r2SCAN meta-GGA predicts that hexagonal AlCaAsO (P6_3mc) (remark: without LO-TO splitting) has a highest-frequency Γ mode without LO–TO splitting of 796 1/cm.

PET-MAD-S 1.6+D3(BJ) (machine-learned potential) gives monoclinic Al3InSb2As2 (Cm) (-0.8% biaxial strain in the (010) plane) (remark: without LO-TO splitting) a highest-frequency Γ mode without LO–TO splitting of 367 1/cm.

EAM (force field) predicts that rhombohedral intermetallic Ti2CoAl3 (R-3m) (at 8 GPa) (remark: doubtful: it relaxed to a cell whose proportions differ from the given one's by over 8%; without LO-TO splitting) has a highest-frequency Γ mode without LO–TO splitting of 482 1/cm.

HSE06 hybrid DFT gives Sr2Au3Si (R-3m) (remark: without LO-TO splitting) a highest-frequency Γ mode without LO–TO splitting of 194 1/cm.